According to PET-OMat-S (machine-learned potential), Ca2SiSe4 (Ama2, orthorhombic) has a mean atomic volume of 27 Å3/atom. According to WC, LaRhSiN (P4/nmm, tetragonal) has a mean density of states in a window of roughly ±0.2 eV centred on E_F of 0.366 states/eV per atom.